Simulation summary

Ti3Ir2NiAl3 [P-62m, #189], Ga_Al, 1 of 9 replaced | PET-MAD-S 1.6 (machine-learned potential) | substitutional energy: 0.1 eV
MgO [Ibam, #72], F_O (site 1 of 3), 1 of 24 replaced | HSE06 (remark: doubtful: it includes the strain energy of another functional's geometry) | substitutional energy: 1.6 eV